Computed values

[MACE-MPA-0 (machine-learned potential)] intermetallic Nb2Mo3 (space group R-3m): cell volume per atom = 16.6 Å³/atom